DFT results

Calculations on K₂MnSe₂ [#72] with PBEsol (remark: not the ground state) yield a ΔEf of -0.87 eV atom⁻¹.
Calculations on Mo₄SnSTe₉ [#8] with LDA (remark: doubtful: it includes the strain energy of another functional's geometry) yield a ΔEf of -0.19 eV atom⁻¹.
With PET-MAD-S 1.6 (machine-learned potential), we obtain for Ir₃Pd₅ [#15] a ΔEf of 0.14 eV atom⁻¹.
Calculations on K₂CuAgHf₂Se₆ [#38] with r2SCAN yield a ΔEf of -1.25 eV atom⁻¹.